optB88-vdW//rev-vdW-DF2 predicts that the reaction Al(CH3)* → Al* + CH3* on Al-terminated Ni2Al3(10-11) (remark: this method puts whole depositions too far uphill) has a reaction energy (each species adsorbed separately) of -0.22 eV. ωB97M-V//r2SCAN+rVV10 gives the ligand transfer F* + AlH(CH3)2 → H* + AlF(CH3)2, which hands H to a top Zr atom (originally bonded to 5 F and 3 O) on fluorinated monoclinic ZrO2(-111), with 18.0 F per nm² (1.33 nm² cell) (remark: not checked against measurements; the product has a lower form; the starting site has a lower form; the surface is metastable, as it has a lower form) a reaction energy (from the separated reactants to the separated products) of 0.80 eV and a desorption energy of the gaseous product of 1.93 eV. optB88-vdW//rev-vdW-DF2 predicts that SiHN(CH3)2(ads) → SiN(CH3)2(ads) + H(ads) on CoSi2(110) with mixed Co/Si termination (remark: not checked against measurements) has a reaction energy (each species adsorbed separately) of -0.20 eV. RPBE//rev-vdW-DF2 gives the reaction Rh(acac)(cod)* + O* → Rh(cyclo[CCH2CH2CHCHCH2CH2CH])(acac)* + OH* on Rh(211) (acac: acetylacetonate, cod: 1,5-cyclooctadiene) (remark: this method puts whole depositions too far uphill; an adsorbate's ring lies on the surface, and has nearly left its metal) a reaction energy (each species adsorbed separately) of -0.44 eV.